Calculated properties

ordered BeZn$_{0.5}$Cd$_{1.5}$S$_{0.5}$Se$_{2.5}$ [P3m1, #156] was studied in PET-OMAD-S (machine-learned potential), where its arithmetic mean of the Voigt and Reuss shear moduli equals 22.65 GPa, its isotropic Young's modulus in the Voigt–Reuss–Hill (VRH) scheme equals 60.32 GPa, its single-crystal elastic constant C11 equals 83.09 GPa, its single-crystal elastic constant C12 equals 43.70 GPa, its single-crystal elastic constant C13 equals 39.58 GPa and its single-crystal elastic constant C33 equals 135.2 GPa.